Calculations on Pb2SnS2Se (P-3m1) with HSE yield a ΔHf of -0.50 eV per atom.

With GGA-PBEsol, we obtain for SrInClBr2 (P21/m) a direction-averaged hole mass mh (harmonic mean) of 4.148 m_e, a shear modulus (VRH average) of 6.77 GPa, a polycrystalline Young's modulus (Hill) of 17.44 GPa, a Poisson's ratio (Hill) of 0.287 and a polycrystalline longitudinal sound velocity of 2.358 km/s.

Calculations on a P_{S} center (next to 3 Re) in Re3SnS4Te4 (R3m) (1-in-16 replacement) with PET-OMat-S (machine-learned potential) yield an energy of substitution of 0.81 eV.

With SCAN+rVV10, we obtain for vanadium at the tin position in cubic Nb3Sn (1-in-8 replacement) (remark: doubtful: it includes the strain energy of another functional's geometry) an energy of substitution of 0.79 eV.

With GGA-PBEsol, we obtain for CuO (P42/mmc) a N(E) within ~0.4 eV of EF of 0.566 states/eV per atom.

Calculations on the V5Se2S2 (001) surface (C2/m) (12.9-Å-thick slab) with r2SCAN+D3(BJ) yield an E_vac − EF of 3.73 eV.

Calculations on a Cd_{Mg} center in MgY3O (R-3m) (1-in-7 replacement) with r²SCAN yield an energy of substitution of -0.70 eV.

With MS-PBEl, we obtain for a neutral V_{Si} center (site 11 of 11) in ordered Ge0.5Si5.5C (Cm) (28-atom host supercell, chemical potentials taken from the elemental phases) (remark: doubtful: it includes the strain energy of another functional's geometry) a formation energy of 2.52 eV.

Calculations on a 2D form of InGeS3 (C2/m) (number of layers: 1) with MS-PBEl yield an ionisation energy of 5.66 eV.

With optB88-vdW, we obtain for a Bi_{Se} center (site 6 of 9) in Ti2Sn3SSe9 (P1) (1-in-18 replacement) a N(E) within ~0.4 eV of EF of 0.304 states/eV per atom.

With GGA-PBEsol, we obtain for the Mg2Zn3SSe4 (010) surface (Imm2) (8.1-Å-thick slab) a γ_surf of 0.46 J m-2.

With PET-MAD-S 1.6 (machine-learned potential), we obtain for the Zn2SnAs3 (010) surface (Cc) (6.1-Å-thick slab) a γ_surf of 0.72 J m-2.

Calculations on Ra2TeH2 (I4/mmm) with HSE yield an atomic volume of 29.2 A^3/atom.

Calculations on a neutral V_{Sr} center (next to 4 Cu and 10 Sn) in Sr3Cu2Sn7 (P2/m) (24-atom host supercell, chemical potentials taken from the elemental phases) with HSE (remark: doubtful: it includes the strain energy of another functional's geometry) yield a formation energy of 2.97 eV.

Calculations on MgZrN2 (Pnma) with HSE yield a calculated largest gap near EF of 2.455 eV and a calculated HOMO-LUMO gap of 2.455 eV.

With HSE, we obtain for the (010) surface of MgHg2Te3 (Cc) (13.7 Å film) a γ_surf of 0.23 J m-2.

Calculations on FeCo2NiPd (P-1) with PET-OMat-S (machine-learned potential) yield a ΔHf of 0.02 eV per atom.

With r²SCAN, we obtain for a neutral In vacancy (site 4 of 4) in In2AlPAs2 (P1) (24-atom cell, from the pure elements) (remark: doubtful: it includes the strain energy of another functional's geometry) a formation energy of 4.11 eV.

Calculations on a 2D form of InSbSe (Cm) (number of layers: 1) with r2SCAN+rVV10 (remark: doubtful: it includes the strain energy of another functional's geometry) yield a ΔHf of -0.33 eV per atom.

Calculations on the BaCaPb (101) surface (P4/nmm) (17.8-Å-thick slab) with r²SCAN (remark: doubtful: the gap is so narrow that the bands may be crossed or inverted) yield a calculated smallest valence-to-conduction band gap at the same k-point of 0.203 eV.

Calculations on a neutral Ag_{Ge} center in AuAg2GeSe4 (I-4) (32-atom host supercell, chemical potentials taken from the elemental phases) with MACE-MPA-0 (machine-learned potential) yield a formation energy of 1.87 eV.

Calculations on the BaHfAs2 (11-20) surface (R-3m) (10.0-Å-thick slab) with HISS+SOC yield an ionisation energy of 3.53 eV.

Calculations on the (110) surface of ZrPd2Ag (P4/mmm) (4.8 Å film) with vdW-DF-cx (remark: doubtful) yield an E_vac − EF of 4.06 eV.

Calculations on a neutral Se_{Ga} center (site 1 of 4) in Ga4Al4Se7S (P3m1) (48-atom host supercell, chemical potentials taken from the elemental phases) with r2SCAN+rVV10 (remark: doubtful: it includes the strain energy of another functional's geometry) yield a formation energy of 2.62 eV.

With DFT-LDA, we obtain for a neutral Sc_{Al} center (12-fold site) in ScFeAl5 (P4/mmm) (28-atom host supercell, chemical potentials taken from the elemental phases) (remark: doubtful: it includes the strain energy of another functional's geometry) a formation energy of 1.00 eV.

With BEEF-vdW, we obtain for a neutral C_{i} center in Sr2MgIn7 (P-4m2) (30-atom host supercell, chemical potentials taken from the elemental phases) (remark: doubtful: it includes the strain energy of another functional's geometry) a formation energy of 3.20 eV.

Calculations on the BaCaIrGa (11-20) surface (R3m) (8.6-Å-thick slab) with PET-OMat-S (machine-learned potential) yield a γ_surf of 0.48 J m-2.

With GGA-PBEsol, we obtain for the V4WRu (100) surface (Cmmm) (10.5-Å-thick slab) an E_vac − EF of 4.75 eV.

Calculations on La2RuAgC (P4/mmm) with DFT-LDA yield a N(E) within ~0.4 eV of EF of 0.554 states/eV per atom.

With HSE, we obtain for the TaRh3 (0001) surface (P63/mmc) (4.4-Å-thick slab) (remark: doubtful: it includes the strain energy of another functional's geometry) a γ_surf of 2.41 J m-2.

Calculations on the (010) surface of CuMnBiSe3 (P21/m) (7.9 Å film) with HISS (remark: not the ground state) yield an ionisation energy of 6.02 eV.

With AM05, we obtain for KSrNb2O6 (Cmmm) a N(E) within ~0.4 eV of EF of 0.178 states/eV per atom.